DFT results

W (space group No. 229), step edge parallel to [001] between (110) terraces, one atomic layer in height, derived from (750) without reconstruction, steps separated by terraces of width 13.4 Å; PBEsol; drop in ledge energy per repeat length on geometry optimization 258 meV; number of extra broken bonds per step period relative to the terraces (3.28 Å cutoff) 2; period along the step edge 3.16 Å; step height h 2.23 Å
Mo (space group No. 229), step edge parallel to [001] between (110) terraces, one atomic layer in height, derived from (750) without reconstruction, steps separated by terraces of width 13.3 Å; PBEsol; drop in ledge energy per repeat length on geometry optimization 237 meV; number of extra broken bonds per step period relative to the terraces (3.25 Å cutoff) 2; period along the step edge 3.13 Å; step height h 2.21 Å
NiSi2, A step (close-packed, with a square microfacet) on the (111) surface, fluorite structure, unreconstructed, terrace ending in a whole Si-Ni-Si layer, one layer high, from the vicinal (112) surface with terraces 8.8 Å wide, lowest-energy edge termination in PBEsol at midway chemical potentials, whose least coordinated atom is Si with 5 neighbours, stoichiometric; PBEsol; drop in ledge energy per repeat length on geometry optimization 221 meV; number of extra broken bonds per step period relative to the terraces (2.80 Å cutoff) 2.67; period along the step edge 3.81 Å; step height h 3.11 Å
NiAl (space group Pm-3m), step along [011] on the Al-ended (100) surface, unreconstructed, one layer high, from the vicinal (5 -1 1) surface with terraces 10.1 Å wide, lowest-energy edge termination in PBEsol at midway chemical potentials, whose least coordinated atom is Al with 7 neighbours, with 1 fewer Al atom per period than the crystal and its terraces would have; PBEsol; drop in ledge energy per repeat length on geometry optimization 188 meV; number of extra broken bonds per step period relative to the terraces (2.98 Å cutoff) 4; period along the step edge 4.05 Å; step height h 2.86 Å
Ru (space group No. 194), step edge parallel to [0001] between (10$\bar{1}$0) terraces, monolayer-high step on the unreconstructed (4$\bar{1}$$\bar{3}$0) vicinal surface, 9.4 Å wide terraces with closely spaced top two planes, edge termination second lowest in PBEsol energy, with 5-fold coordinated Ru as its least coordinated atom; PBEsol; drop in ledge energy per repeat length on geometry optimization 373 meV; number of extra broken bonds per step period relative to the terraces (3.15 Å cutoff) 5; period along the step edge 4.24 Å; step height h 2.33 Å